DFT results

[r²SCAN+rVV10] otherwise H-terminated Si(110), gain peak (mostly the Si-H stretch of SiH bonded to three Si) in the infrared difference spectrum (after less before, reacting groups only, field normal to the surface, 20 cm-1 line width) of the step Si2H6(g) → SiH3* + SiH3* (at two bonded surface atoms (bare Ge and bare Ge)), 1.3 nm² supercell (remark: the product may have lower forms): harmonic vibrational frequency = 2162 1/cm
[rev-vdW-DF2] OH-terminated α-cristobalite SiO2(101) with 4.9 single Si-OH groups per nm², band of the rock of CH3 bonded to C (mixed with the rock of CH2 bonded to C and N; the 3rd highest in wavenumber of 3 such; one mode per cell) at the reacting site after the step O-H* + Hf(NEtMe)4 → O-Hf(NEtMe)3* + HNEtMe, 1.6 nm² supercell (remark: such values missed their lab check in r2SCAN+rVV10; the product may have lower forms): harmonic vibrational frequency = 770 1/cm